Computed values

Task: estimate the r2SCAN with HSE06 band edges result for La on Ba's site in Ba2BiSbO6 [C2/m] (in the growth that favours it most).
Answer: formation energy with Fermi level at valence band top (charge +1) -0.61 eV and formation energy with Fermi level at valence band top (charge -1) 4.43 eV

Task: estimate the r2SCAN with HSE06 band edges result for praseodymium on the barium site (Pr_Ba) in BaPr2Sc2O7 [P4_2/mnm, tetragonal] (in the growth that favours it most) (remark: further charges may be stable).
Answer: formation energy with Fermi level at valence band top (charge +1) -3.52 eV and formation energy with Fermi level at valence band top (charge 0) 1.63 eV

Task: estimate the r2SCAN with HSE06 band edges result for magnesium incorporated on the mercury sublattice (Mg_Hg) in Hg2P2O7·2H2O [P-1, triclinic] (site 2i at 0.19 0.23 0.02, in equilibrium with the phases into which the crystal would decompose).
Answer: formation energy with Fermi level at valence band top (charge +1) -0.23 eV and formation energy with Fermi level at valence band top (charge 0) 0.68 eV

Q: What does r2SCAN with HSE06 band edges give for fluorine incorporated on the oxygen sublattice (F_O) in K2(OH)Br [P2_1/m, monoclinic] (in the growth that favours it most)?
A: The formation energy with Fermi level at valence band top (charge +1) is -0.75 eV.

Task: estimate the r2SCAN with HSE06 band edges result for carbon incorporated on the oxygen sublattice (C_O) in barium tungstate [P2_1/c, monoclinic] (site 4e at 0.22 0.73 0.55, in the growth that favours it most) (remark: further charges may be stable).
Answer: formation energy with Fermi level at valence band top (charge +2) -1.75 eV

Task: estimate the r2SCAN with HSE06 band edges result for interstitial Ba in BaTi4O9 [Pmmn] (in the growth that favours it most) (remark: further charges may be stable).
Answer: formation energy with Fermi level at valence band top (charge +2) -3.91 eV and formation energy with Fermi level at valence band top (charge +1) 0.00 eV

Q: What does r2SCAN with HSE06 band edges give for a magnesium vacancy (Vac_Mg) in brannerite-type magnesium metavanadate (in the growth that favours it most)?
A: The formation energy with Fermi level at valence band top (charge +2) is 0.05 eV.

Task: estimate the r2SCAN with HSE06 band edges result for O on S's site in Y2OS2 [P21/c] (site 4e at 0.18 0.63 0.58, in the growth that favours it most).
Answer: formation energy with Fermi level at valence band top (charge +1) 1.05 eV and formation energy with Fermi level at valence band top (charge 0) 1.37 eV

Task: estimate the r2SCAN with HSE06 band edges result for niobium on the lithium site (Nb_Li) in lithium orthoniobate [P2/c, monoclinic] (site 2e at 0 0.09 0.25, in the growth that favours it most) (remark: further charges may be stable).
Answer: formation energy with Fermi level at valence band top (charge +4) -13.09 eV, formation energy with Fermi level at valence band top (charge +3) -9.57 eV, formation energy with Fermi level at valence band top (charge +2) -6.08 eV, formation energy with Fermi level at valence band top (charge +1) -2.15 eV, formation energy with Fermi level at valence band top (charge 0) 2.01 eV and formation energy with Fermi level at valence band top (charge -1) 6.49 eV

Task: estimate the r2SCAN+rVV10 with HSE06 band edges result for niobium incorporated on the vanadium sublattice (Nb_V) in V2O3(SeO3)2 [P2_1/c, monoclinic] (site 4e at 0.39 0.13 0.63, in the growth that favours it most).
Answer: formation energy with Fermi level at valence band top (charge 0) 0.40 eV

Q: What does r2SCAN with HSE06 band edges give for aluminum incorporated on the hafnium sublattice (Al_Hf) in ordered Hf0.5Ti0.5O2 [I4_1/a, tetragonal] (in the growth that favours it most)?
A: The formation energy with Fermi level at valence band top (charge 0) is 2.63 eV and the formation energy with Fermi level at valence band top (charge -1) is 3.46 eV.

Q: What does r2SCAN with HSE06 band edges give for Al vacancy in luzonite Ga3AlAs4 [P-43m] (in the growth that favours it most)?
A: The formation energy with Fermi level at valence band top (charge +3) is 1.95 eV, the formation energy with Fermi level at valence band top (charge +2) is 2.33 eV, the formation energy with Fermi level at valence band top (charge +1) is 2.47 eV and the formation energy with Fermi level at valence band top (charge -3) is 4.95 eV.

Q: What does r2SCAN+rVV10 with HSE06 band edges give for magnesium incorporated on the gallium sublattice (Mg_Ga) in In2GaF5 [C2/c, monoclinic] (in the growth that favours it most) (remark: further charges may be stable)?
A: The formation energy with Fermi level at valence band top (charge 0) is 1.00 eV.

Task: estimate the r2SCAN with HSE06 band edges result for manganese incorporated on the copper sublattice (Mn_Cu) in delafossite copper aluminum oxide [R-3m, rhombohedral] (in the growth that favours it most).
Answer: formation energy with Fermi level at valence band top (charge +1) 0.40 eV

Q: What does r2SCAN with HSE06 band edges give for carbon incorporated on the oxygen sublattice (C_O) in ZnGaON [Pca2_1, orthorhombic] (in equilibrium with the phases into which the crystal would decompose)?
A: The formation energy with Fermi level at valence band top (charge +4) is 2.45 eV and the formation energy with Fermi level at valence band top (charge +3) is 2.48 eV.

Q: What does r2SCAN with HSE06 band edges give for praseodymium incorporated on the cadmium sublattice (Pr_Cd) in ordered Mg0.125Cd0.875O [P3m1, trigonal] (site 3d at 0.5 0.5 0.99, in the growth that favours it most) (remark: further charges may be stable; Its formation energy is below zero at every Fermi level, so either the crystal takes up this defect in bulk, or a competing phase that would limit it isn't listed)?
A: The formation energy with Fermi level at valence band top (charge 0) is -0.45 eV.

Q: What does r2SCAN with HSE06 band edges give for Co on Mg's site in MgCoBO4 [Pnma] (in the growth that favours it most)?
A: The formation energy with Fermi level at valence band top (charge 0) is 0.37 eV.

Task: estimate the r2SCAN with HSE06 band edges result for Al on Zn's site in Zn2Si2AsP3 [C2] (in the growth that favours it most) (remark: further charges may be stable).
Answer: formation energy with Fermi level at valence band top (charge -1) 3.62 eV

Q: What does r2SCAN with HSE06 band edges give for aluminum incorporated on the indium sublattice (Al_In) in rhombohedral indium oxide (in the growth that favours it most)?
A: The formation energy with Fermi level at valence band top (charge +1) is 0.07 eV and the formation energy with Fermi level at valence band top (charge 0) is 0.93 eV.

Q: What does r2SCAN with HSE06 band edges give for vanadium incorporated on the hafnium sublattice in HfSnSi2O7 [C2, monoclinic] (in the growth that favours it most)?
A: The formation energy with Fermi level at valence band top (charge +1) is -0.12 eV, the formation energy with Fermi level at valence band top (charge 0) is 0.64 eV, the formation energy with Fermi level at valence band top (charge -1) is 1.86 eV, the formation energy with Fermi level at valence band top (charge -2) is 4.30 eV and the formation energy with Fermi level at valence band top (charge -3) is 7.70 eV.

Task: estimate the r2SCAN with HSE06 band edges result for promethium incorporated on the niobium sublattice (Pm_Nb) in R-niobium pentoxide [C2/m, monoclinic] (in the growth that favours it most) (remark: further charges may be stable).
Answer: formation energy with Fermi level at valence band top (charge 0) 4.46 eV, formation energy with Fermi level at valence band top (charge -1) 6.25 eV and formation energy with Fermi level at valence band top (charge -2) 7.69 eV

Q: What does r2SCAN with HSE06 band edges give for Sn on Bi's site in Bi7Nb3O18 [P1] (site 1a at 0.91 0.71 0.41, in the growth that favours it most)?
A: The formation energy with Fermi level at valence band top (charge +1) is 0.02 eV.

Q: What does r2SCAN with HSE06 band edges give for a titanium self-interstitial (Ti_i) in SrTiN2 [P4/nmm, tetragonal] (in the growth that favours it most) (remark: further charges may be stable)?
A: The formation energy with Fermi level at valence band top (charge +4) is -3.38 eV, the formation energy with Fermi level at valence band top (charge +3) is -1.54 eV and the formation energy with Fermi level at valence band top (charge +2) is 0.35 eV.

Task: estimate the r2SCAN with HSE06 band edges result for iron incorporated on the yttrium sublattice (Fe_Y) in YAG garnet (in the growth that favours it most).
Answer: formation energy with Fermi level at valence band top (charge 0) 1.38 eV, formation energy with Fermi level at valence band top (charge -1) 4.92 eV and formation energy with Fermi level at valence band top (charge -2) 10.88 eV

Task: estimate the r2SCAN with HSE06 band edges result for erbium incorporated on the hafnium sublattice (Er_Hf) in HfSnO4 [Cmmm, orthorhombic] (in the growth that favours it most) (remark: further charges may be stable).
Answer: formation energy with Fermi level at valence band top (charge 0) 2.22 eV and formation energy with Fermi level at valence band top (charge -1) 2.87 eV

Task: estimate the r2SCAN with HSE06 band edges result for an oxygen vacancy (V_O) in Rb2MoO2F4 [Ama2, orthorhombic] (in the growth that favours it most) (remark: further charges may be stable).
Answer: formation energy with Fermi level at valence band top (charge 0) 1.80 eV

Task: estimate the r2SCAN with HSE06 band edges result for interstitial Sr in Ba2SrSeO6 [Fm-3m] (in the growth that favours it most) (remark: further charges may be stable).
Answer: formation energy with Fermi level at valence band top (charge +2) 2.33 eV and formation energy with Fermi level at valence band top (charge +1) 5.29 eV

Q: What does r2SCAN with HSE06 band edges give for nitrogen on the oxygen site (N_O) in Hf3O3N2 [Cm, monoclinic] (site 2a at 0.11 0 0.18, in the growth that favours it most) (remark: further charges may be stable)?
A: The formation energy with Fermi level at valence band top (charge 0) is 1.79 eV and the formation energy with Fermi level at valence band top (charge -1) is 2.27 eV.

Q: What does r2SCAN with HSE06 band edges give for silicon incorporated on the tantalum sublattice (Si_Ta) in orthorhombic tantalum(V) nitride (site 8f at 0 0.13 0.56, in equilibrium with the phases into which the crystal would decompose) (remark: further charges may be stable)?
A: The formation energy with Fermi level at valence band top (charge +3) is 0.00 eV and the formation energy with Fermi level at valence band top (charge +2) is 1.08 eV.

Task: estimate the r2SCAN with HSE06 band edges result for barium on the tin site (Ba_Sn) in Ba2Sn3O8 [C2/m, monoclinic] (site 4h at 0 0.26 0.5, in the growth that favours it most) (remark: further charges may be stable).
Answer: formation energy with Fermi level at valence band top (charge 0) 4.69 eV, formation energy with Fermi level at valence band top (charge -1) 6.04 eV and formation energy with Fermi level at valence band top (charge -2) 7.88 eV

Task: estimate the r2SCAN with HSE06 band edges result for interstitial B in B2CS [I-42d] (in the growth that favours it most) (remark: further charges may be stable).
Answer: formation energy with Fermi level at valence band top (charge +1) 4.12 eV and formation energy with Fermi level at valence band top (charge 0) 5.43 eV

Q: What does r2SCAN with HSE06 band edges give for molybdenum incorporated on the tantalum sublattice (Mo_Ta) in CsTa3O6(SeO3)2 [P-3m1, trigonal] (site 2d at 1/3 2/3 0.3, in the growth that favours it most) (remark: further charges may be stable)?
A: The formation energy with Fermi level at valence band top (charge 0) is 0.66 eV.